We ran r²SCAN on the bcc Mo(110) / Mo-terminated A15 Mo3Si(001) junction (written bottom/top, 20:6 surface unit cells matched, mismatch strain up to 2%, each crystal twisted by 10° from the previous one (close-packed rows)) (remark: an idealized interface; a layer is distorted or partly rebuilt) and found that its net charge per unit area of the bottom Mo from Bader analysis is 0.2 e/nm² and its Q_Bader/A of the upper Mo3Si is -0.2 e/nm².